DFT (r2SCAN) gives hexagonal LaCu₂Si [P6₃/mmc, hexagonal] a reflectance dip wavelength of 410 nm and a dip reflectance of 34 %.
DFT (r2SCAN) gives cubic Mn₂Ir₆B [Fm-3m, cubic] a reflectance dip wavelength of 530 nm and a dip reflectance of 56 %.
DFT (r2SCAN) gives hexagonal V₄GaC₂As [P-6m2, hexagonal] a reflectance dip wavelength of 650 nm and a dip reflectance of 52 %.
r2SCAN+rVV10 gives monoclinic Mg₂Sn₂Bi [P2₁/m, monoclinic] a reflectance dip wavelength of 420 nm and a dip reflectance of 52 %.
DFT (r2SCAN) gives Sc2Ni [Fd-3m] a reflectance dip wavelength of 650 nm and a dip reflectance of 50 %.
DFT (r2SCAN) predicts that orthorhombic CuCoIrS₄ [Imma, orthorhombic] has a reflectance dip wavelength of 440 nm and a dip reflectance of 33 %.
DFT (r2SCAN) gives MgTa3B8 [P6/mmm] a reflectance dip wavelength of 510 nm and a dip reflectance of 45 %.
DFT (r2SCAN) gives hexagonal Sc₂Al [P6₃/mmc, hexagonal] a reflectance dip wavelength of 460 nm and a dip reflectance of 41 %.
DFT (r2SCAN) gives orthorhombic V₆Mo₅Rh [Immm, orthorhombic] a reflectance dip wavelength of 420 nm and a dip reflectance of 57 %.
DFT (r2SCAN) gives orthorhombic Fe₅Ir [Cmmm, orthorhombic] a reflectance dip wavelength of 470 nm and a dip reflectance of 51 %.
DFT (r2SCAN) predicts that orthorhombic Y₂Sn [Pnma, orthorhombic] has a reflectance dip wavelength of 410 nm and a dip reflectance of 41 %.
DFT (r2SCAN) predicts that orthorhombic NbPt₃ [Pmmn, orthorhombic] has a reflectance dip wavelength of 700 nm and a dip reflectance of 54 %.
DFT (r2SCAN) predicts that orthorhombic La₂Pt₃Ge [Fmmm, orthorhombic] has a reflectance dip wavelength of 540 nm and a dip reflectance of 41 %.
DFT (r2SCAN) gives rhombohedral SrAgGa₂ [R-3m, rhombohedral] a reflectance dip wavelength of 470 nm and a dip reflectance of 37 %.
DFT (r2SCAN) gives tetragonal Ca₂AuZn₄Si₃ [P-4m2, tetragonal] a reflectance dip wavelength of 610 nm and a dip reflectance of 42 %.
DFT (r2SCAN) predicts that Sr2Pt4InSb3 [P-4m2] has a reflectance dip wavelength of 410 nm and a dip reflectance of 33 %.